Computed values

Compound	Symmetry	System	Method	Remark	Mean electron mass [electron masses]
FeTeCl7	P1	at 2 GPa	rev-vdW-DF2	doubtful	4.20
KNaBeGeCl₆	R3, no. 146	-2% biaxial strain in the (0001) plane	r2SCAN	-	1.59
RaCaScPO6	F-43m	on the lattice of RaCaScSbO6	PBEsol	-	0.70
strontium indium sulfide	I422, no. 97	-	r2SCAN	-	0.30